DFT results

With DFT-r2SCAN, we obtain for a neutral vacant Ge site (9-fold site) in Ni<sub>4</sub>TiHf<sub>2</sub>Ge<sub>4</sub> [Immm] (33-atom simulation cell, with respect to the elemental phases) an E<sub>f</sub> of 2.42 eV. Calculations on a neutral Ir-on-Ge antisite defect (5-fold site) in Ir<sub>5</sub>Ge<sub>7</sub> [I4mm] (Ge-rich environment, 36 atoms per supercell) with MACE-MPA-0 (machine-learned potential) yield an E<sub>f</sub> of 3.31 eV. With DFT-r2SCAN, we obtain for a neutral vacant Pd site (site 3 of 5) in CuAg<sub>3</sub>Pd<sub>12</sub> [P4/mmm] (32-atom simulation cell, with respect to the elemental phases) an E<sub>f</sub> of 1.18 eV. With DFT-r2SCAN, we obtain for a neutral vacant S site (site 3 of 6) in Zn<sub>2</sub>Cd<sub>5</sub>S<sub>6</sub>Se [R3m] (42-atom simulation cell, with respect to the elemental phases) an E<sub>f</sub> of 2.95 eV.